Calculated properties

When the reaction O-[C4H12NSi]* + AlMe3 → O-AlMe2* + [C4H12NSi]Me (AlMe3 = trimethylaluminium) at a full inhibitor layer of bis(dimethylamino)dimethylsilane (bound by SiMe2(NMe2)2 + H* → SiC4H12N* + C2H7N; 2.1 per nm²), less one molecule per cell, on amorphous SiO2 with 4.1 OH per nm² (1.45 nm² cell) is calculated with rev-vdW-DF2//r²SCAN+rVV10 (remark: not checked against measurements; one patch of a glass that a learned potential made; the reference layer relaxed to a lower form; the slab has a lower form), the TS energy relative to separated reactants is 1.01 eV, the activation barrier from the adsorbed state is 2.02 eV, the ΔEr for forming the adsorbed products from the non-interacting reactants is -0.76 eV and the overall reaction energy, separated reactants to separated products is 0.20 eV.
When the reaction [C2H3O2]* + Hf(NEtMe)4 → NEtMe* + [C2H3O2]Hf(NEtMe)3* (Hf(NEtMe)4 = tetrakis(ethylmethylamido)hafnium) at a full inhibitor layer of acetic acid (bound by AcOH + OH* → C2H3O2* + H2O; 6.7 per nm²), less one molecule per cell, on a-HfO₂ (6.7 OH/nm²) (lateral cell area: 1.19 nm²) is calculated with rev-vdW-DF2//r²SCAN+rVV10 (remark: not checked against measurements; an unconfirmed saddle; one patch of a glass that a learned potential made), the TS energy relative to separated reactants is 1.27 eV.
We ran rev-vdW-DF2//r²SCAN+rVV10 on the reaction [C5H14NSi]* + HfI4 → I* + [C5H14NSi]HfI3* at a full inhibitor layer of (dimethylamino)trimethylsilane (bound by SiMe3(NMe2) → SiC5H14N* + ½ H2; 1.9 per nm²) on bare Ru(0001) surface (lateral cell area: 1.57 nm²) (remark: not checked against measurements; an unconfirmed saddle) and found that its TS energy relative to separated reactants is 0.22 eV and its activation barrier from the adsorbed state is 0.60 eV.
We ran optB88-vdW//r²SCAN+rVV10 on the reaction [C2H3O2]* + Mo(CO)6 → [C2H3O2]Mo(CO)5* + CO at a full inhibitor layer of acetic acid (bound by AcOH + NH2* → C2H3O2* + NH3; 4.3 per nm²), less one molecule per cell, on a-Si₃N₄ slab terminated by NH₂ (4.3 nm⁻²) and NH (4.3 nm⁻²) (lateral cell area: 1.16 nm²) (remark: not checked against measurements; its edge-sharing tetrahedra may be unusually reactive; one patch of a glass that a learned potential made; the slab has a lower form) and found that its TS energy relative to separated reactants is 0.41 eV, its activation barrier from the adsorbed state is 1.17 eV, its ΔEr for forming the adsorbed products from the non-interacting reactants is -0.15 eV and its overall reaction energy, separated reactants to separated products is 0.07 eV.
We ran HSE06-D3(BJ)//r²SCAN+rVV10 on the reaction SiMe3(NMe2) → SiMe3* + NMe2* (SiMe3(NMe2) = (dimethylamino)trimethylsilane) on hydroxylated m-ZrO₂(-111) slab carrying 4.5 bridging OH per nm² (lateral cell area: 1.33 nm²) (remark: r2SCAN+rVV10 missed its lab check on barriers; the saddle may be that of another motion) and found that its TS energy relative to separated reactants is -0.01 eV.
When the reaction [C4H12NSi]* + Hf(NMe2)4 → NMe2* + [C4H12NSi]Hf(NMe2)3* (Hf(NMe2)4 = tetrakis(dimethylamido)hafnium) at a full inhibitor layer of bis(dimethylamino)dimethylsilane (bound by SiMe2(NMe2)2 → SiC4H12N* + C2H6N*; 1.1 per nm²) on pristine (100) surface of TiN (lateral cell area: 1.78 nm²) is calculated with optB88-vdW//r²SCAN+rVV10 (remark: not checked against measurements; a higher saddle may lie on the way; an unconfirmed saddle; other bonds change too), the TS energy relative to separated reactants is 1.66 eV and the activation barrier from the adsorbed state is 2.66 eV.
When the reaction BuCCH → C6H9* + H* (by C-H scission; BuCCH = 1-hexyne) on a-Al₂O₃ (7.2 OH/nm²) (lateral cell area: 1.11 nm²) is calculated with optB88-vdW//r²SCAN+rVV10 (remark: r2SCAN+rVV10 missed its lab check on barriers; a lower path may exist; one patch of a glass that a learned potential made; the slab has a lower form), the TS energy relative to separated reactants is 0.39 eV.
When the reaction Ga-O + H2 → Ga-H + H-O of one molecule with one Ga-O bond in amorphous InGaZnO4 (at one 1.84 Å bond picked for a low product, with the attacked Ga bonded to 4 O, and the leaving O to 2 Ga and 1 Zn at angles of 89° and 96° to the bond) is calculated with rev-vdW-DF2 on r²SCAN+rVV10 geometries (remark: barely checked against measurements; a learned potential made the glass; probably about 0.2 eV too low, to judge by coupled cluster on molecules; the search is unsure in glasses with a metal; reducing the cations instead may be far more favourable; leaves out any barrier to the bond's final parting), the energy of the transition state with respect to the separated reactants (free molecule and glass) is 1.59 eV and the E_act with respect to the molecule's most favorable state next to the bond is 0.55 eV.
When the reaction Si-CH3 + H2O → Si-OH + CH4 of one molecule with one Si-CH3 bond in organosilicate glass (SiCOH) with one methyl group to three Si (modelled as Si30C10O55H30) (lowest found in a search over such bonds) is calculated with PBE0-D3(BJ) on r²SCAN+rVV10 geometries (remark: barely checked against measurements; the glass is a bond-switching model; probably about 0.2 eV too low, to judge by coupled cluster on molecules), the energy of the transition state with respect to the separated reactants (free molecule and glass) is 1.54 eV.
We ran rev-vdW-DF2//r²SCAN+rVV10 on the reaction Ru(EtCp)* + H2 → RuH* + EtCpH on non-crystalline TiO₂ with 4.1 OH groups per square nanometre and Ru(EtCp) grafted onto O by reaction of 1,1′-diethylruthenocene with a surface O-H group (EtCpH eliminated) (lateral cell area: 1.46 nm²) (remark: not checked against measurements; a lower path may exist; one patch of a glass that a learned potential made; the saddle may be that of another motion) and found that its TS energy relative to separated reactants is 3.64 eV.
When the reaction Ru(EtCp)2 → Ru(EtCp)* + EtCp* (Ru(EtCp)2 = bis(ethylcyclopentadienyl)ruthenium) at a full inhibitor layer of 1-octanethiol (bound by OctSH → C8H17S* + ½ H2; 6.1 per nm²) on bare Cu(111) surface (lateral cell area: 1.48 nm²) is calculated with rev-vdW-DF2//r²SCAN+rVV10 (remark: not checked against measurements; from a constrained structure, not a true saddle; the inhibitors move aside, over an unknown barrier), the TS energy relative to separated reactants is 12.51 eV, the activation barrier from the adsorbed state is 12.95 eV and the ΔE‡ shift of the TS level by the inhibitor (inhibited − uninhibited, best site on each) is 12.41 eV.
We ran r²SCAN+rVV10 on the reaction MoO2(acac)2 → MoO(acac)2* + O* (MoO2(acac)2 = bis(acetylacetonato)dioxomolybdenum) at a full inhibitor layer of acetic acid (bound by AcOH → C2H3O* + O* + ½ H2; 3.9 per nm²) on bare Mo(110) surface (lateral cell area: 1.54 nm²) (remark: not checked against measurements) and found that its TS energy relative to separated reactants is -2.68 eV, its activation barrier from the adsorbed state is 0.54 eV and its ΔE‡ shift of the TS level by the inhibitor (inhibited − uninhibited, best site on each) is 3.66 eV.
We ran rev-vdW-DF2 on r²SCAN+rVV10 geometries on the reaction P=O + HF → P(F)-OH of one molecule with one P=O bond in borophosphosilicate glass with a 3:2:14 molar ratio of boron to phosphorus to silicon (model composition Si₂₈B₆P₄O₇₅) (minimum over the sampled bonds of this type) (remark: barely checked against measurements; the glass is a bond-switching model; probably about 0.2 eV too low, to judge by coupled cluster on molecules) and found that its energy of the transition state with respect to the separated reactants (free molecule and glass) is 0.14 eV.
We ran optB88-vdW//r²SCAN+rVV10 on the reaction [C2H3O2]* + HfCp2Cl2 → Cl* + [C2H3O2]Hf(C5H5)2Cl* (HfCp2Cl2 = dichlorobis(cyclopentadienyl)hafnium) at a full inhibitor layer of acetic acid (bound by AcOH → C2H3O2* + ½ H2; 7.4 per nm²) on bare W(110) surface (lateral cell area: 1.48 nm²) (remark: not checked against measurements; from a constrained structure, not a true saddle) and found that its TS energy relative to separated reactants is 4.88 eV and its activation barrier from the adsorbed state is 5.54 eV.
When the reaction Si-C + HCl → Si-Cl + H-C of one molecule with one Si-C bond in OSG (SiCOH) with a Si-CH₂-Si to Si-O-Si ratio of 1:3 (Si₃₂C₁₆O₄₈H₃₂ cell) (scissile bond of 1.87 Å chosen to give a low-energy transition structure, attacked Si center bearing 2 O and 2 C, departing C bearing 2 H and 2 Si, angled 109°, 110° and 111° from that bond) is calculated with rev-vdW-DF2 on r²SCAN+rVV10 geometries (remark: barely checked against measurements; the glass is a bond-switching model; probably about 0.2 eV too low, to judge by coupled cluster on molecules), the energy of the transition state with respect to the separated reactants (free molecule and glass) is 1.18 eV and the E_act with respect to the molecule's most favorable state next to the bond is 1.67 eV.
When the reaction MoO2Cl2 → MoO2Cl* + Cl* at a full inhibitor layer of ethanol (bound by EtOH → C2H5O* + ½ H2; 4.2 per nm²), less one molecule per cell, on bare Pt(111) surface (lateral cell area: 1.67 nm²) is calculated with optB88-vdW//r²SCAN+rVV10 (remark: not checked against measurements; a lower path may exist; from a constrained structure, not a true saddle; the top may be a constrained point on the way into the layer), the TS energy relative to separated reactants is -0.02 eV and the ΔE‡ shift of the TS level by the inhibitor (inhibited − uninhibited, best site on each) is 1.09 eV.